DFT results

r2SCAN on HSE06 geometries gives hafnium-site lanthanum in tetragonal hafnium silicate (HfSiO4) in I41/amd (charge 0, spin 1/2, about C1 symmetry, nucleus: La with 8 O at 2.30 to 2.48 Å, part of the defect, 4.85 Å from the atom with the most spin) (remark: the defect's images may have set the spin's place) a net spin on the atom (in its Voronoi cell) of 0.006 electrons.
HISS gives Ga replacing Al near the interface between an Al2O3 overlayer and GaN(0001) (4.9 Å deep in a-Al2O3 on N-face GaN (000-1), interface 2, 5 O neighbours) (remark: one site in one model; one charge is only metastable; the glass itself may hold the carrier; includes a wider rearrangement of the stack; not converged with the cell's size; the same calculation in HSE06 missed its lab check) a transition level above valence band of GaN (0/-2) of 4.80 eV.
RPBE on r2SCAN geometries predicts that vacancy-mediated chromium diffusion in cubic IrAl in Pm-3m (substitutional on the Ir site, paired with V_Ir) (remark: not checked against measurements) has a solute-vacancy binding energy (positive if they attract) of -0.07 eV.
LAK on r2SCAN geometries predicts that a Zn atom (bonded to 4 O; 2.43 Å from the defect) at interstitial H (charge +1; as a hydroxyl; nearest metals Zn at 2.4 Å, In at 2.5 Å, Zn at 2.5 Å, In at 2.6 Å and Zn at 2.7 Å) in amorphous In-Ga-Zn oxide (In:Ga:Zn = 1:1:4) (remark: such values missed their lab check; a learned potential made the glass; includes a lasting rearrangement of the glass) has a quadrupole coupling C_Q of ⁶⁷Zn of 22.8 MHz.
DFT (PBEsol) gives (Zn, Hf) co-doped layered hexagonal Al0.75Sc0.25N with 8.33% Zn and 8.33% Hf on the cation sites, layers held flat (zero pressure, one Al28Sc12Hf4Zn4N48 SQS) (remark: the same calculation in HSE06 missed its lab check) a calculated band gap (counting any defect levels) of 1.28 eV.
DD-r2SCAN gives a hafnium–lanthanum defect pair (Hf_Al–La_Al) in α-alumina (minimum-energy configuration at every charge state) (remark: the supercell may bias an open shell's anisotropy; not checked against measurements) a slope of the formation energy with tensile biaxial strain in the (001) plane (charge -1, Fermi level at the valence band top) of -1094 meV/%, a slope of the formation energy with tensile strain under uniaxial stress along [100] (charge -1, Fermi level at the valence band top, minimum over orientations) of -431 meV/% and a slope of the formation energy with tensile strain under uniaxial stress along [100] (charge -1, Fermi level at the valence band top, maximum over orientations) of -363 meV/%.
rev-vdW-DF2 gives the band of the rock of CH3 bonded to Si (the highest in wavenumber of 3 such; 3 modes per cell) at the reacting site after the step O-H* + SiMe3(NMe2) → O-SiMe3* + HNMe2 on amorphous HfO2 with a surface OH density of 6.7 nm⁻² (in-plane cell area of 1.2 nm²) (remark: such values missed their lab check in r2SCAN+rVV10; one small patch, and a learned potential made the glass; the product may have lower forms) a harmonic wavenumber (intensity-weighted mean) of 826 cm-1.
DFT (r2SCAN) gives Fe on Ga's site next to a vacancy of Ga in wurtzite GaN in P63mc (net spin 6 μB at charge -2 and 5 μB at charge -3, in a metastable form at charge -3) (remark: the spin is unsure; a lower electronic state was found; such barriers missed their lab check, and real ones can be far lower) a classical capture barrier from the configuration-coordinate curves (electron capture at charge -2) of 0.01 eV, a Marcus capture barrier (electron capture at charge -2) of 0.03 eV and a Marcus capture barrier (hole capture at charge -3) of 1.01 eV.
r2SCAN+rVV10 gives the band of the Mo-Cl stretch of Cl bonded to Mo (one mode per cell) at the reacting site after the step O-MoCl4* + BEt3 → O-MoEtCl3* + BEt2Cl (earlier: MoCl5 binds at O-H and loses Cl as HCl) on α-cristobalite SiO2(101) slab bearing 4.9 single silanols (≡Si-OH) per square nanometer of surface (in-plane cell area of 1.6 nm²) (remark: the product may have lower forms) a mean length of the stretching bonds of 2.309 Å and a Cartesian force constant between the bond's two atoms (along the bond) of 10.5 eV/Å².
ωB97M-V//ωB97X-D3(BJ) gives the gas-phase dissociation La(NMe2)2(OH) → La(NMe2)2 + OH (remark: not checked against measurements) a bond dissociation energy at 0 K of 5.28 eV.
HSE06-D3(BJ)//r2SCAN+rVV10 gives the reaction NH3(g) → NH2* + H* (dissociative adsorption) at the two atoms of one dimer (bare As and bare As) on bare (001) face of GaAs with the β-type centered (4×4) reconstruction (dimer in the middle position of its block, in-plane cell area 1.28 nm²) (remark: r2SCAN+rVV10 missed its lab check on barriers; other bonds change too) a reverse barrier of 0.56 eV.
DFT (r2SCAN) gives a Ga atom (with a share of the trapped electrons; neighbours O at 1.90, 1.91 and 1.96 Å; nearest metal Zn at 2.47 Å; 1.47 Å from the defect) at an O vacancy holding one H (charge -1; as H on metal; the missing O was bonded to 1 In, 1 Ga and 1 Zn; nearest metals Ga at 1.5 Å, Zn at 1.7 Å, In at 2.3 Å, Zn at 3.0 Å and Zn at 3.3 Å) in amorphous InGaZnO4 of low density (5.24 g/cm³) (remark: a learned potential made the glass; it may ionize in a larger cell; metals trap two of the electrons, and in HSE06 such forms are almost never as stable as charge +1) a gain of s electrons in the atom's sphere (relative to the same atom without the defect) of 0.13.
LAK ΔSCF on r2SCAN geometries predicts that an O atom (neighbours Zn at 1.96 Å (which has 4 O), In at 2.06 Å (5 O), Zn at 2.20 Å (4 O), In at 2.38 Å (6 O); 2.43 Å from the defect) at interstitial H (charge -1; as H on metal; nearest metals Zn at 1.7 Å, Zn at 2.0 Å, In at 2.0 Å, In at 2.8 Å and Zn at 3.3 Å) in In-Zn-O in the amorphous phase (In:Zn at. ratio 1:2) (remark: not checked against measurements; a learned potential made the glass; it may ionize in a larger cell; usually not the lowest form at this charge; without the cell's charged background, about 0.2 eV higher per unit of positive charge) has a core-level O 1s binding-energy shift (relative to its element's mean in the defect-free film) of -0.14 eV.
r2SCAN-D4/SMD//B3LYP-D4 gives the aqueous cleavage of the Sn-O bond of Sn(OH)F2-OSn(OH)3 (a cluster model of SnO2) by acid hydrolysis with H3O⁺ (3 further explicit waters, etchant at 1 mol/L, hydrolysis) (remark: this method missed its lab check; the metal has fewer neighbors than in many solids, so may react far more easily than its film; the metal may hold too few waters; ωB97M-V's barriers on metals are below measured ones; forms with a further bridge, which can be much lower, were left out) a Gibbs energy barrier at 25 °C (largest rise from the reactants or any minimum reached first) of 62.6 kJ/mol and a log10 of the Eyring rate per bond in s⁻¹ (25 °C, 1 mol/L of etchant) of 1.8.
RPBE//r2SCAN+rVV10 predicts that the reaction Cu(OiPr)* + Cl* + iPrOH(g) → Cu(OiPr)2* + HCl(g) at a top Cu atom (originally bonded to 4 Cl) on (001) CuCl2 surface (surface area of 1.67 nm² per cell) (remark: not checked against measurements; a lower magnetic state may exist; a state may be metastable; its electronic state is in doubt) has a reaction energy of the ligand's uptake of 1.47 eV.
PBEsol ΔSCF on r2SCAN+rVV10 geometries predicts that a C atom (bonded to O and 2 C, and to O of the surface) of intact adsorbed acetylacetone (enol) on (0001)-oriented hexagonal La2O3 with a hydroxylated surface carrying 10.0 OH sites per nm² (at a coverage of 0.83/nm²) (remark: not checked against measurements; one of several forms of this termination; the surface is metastable, as it has a lower form; at best metastable, as a reacted form is lower; a bond of the surface opens; a little less sure, as it converged slowly) has a core-level C 1s binding-energy shift (relative to C bonded to O and 2 C in gaseous Hacac, 1.25, 1.43 and 1.50 Å from its heavy neighbours) of -1.58 eV.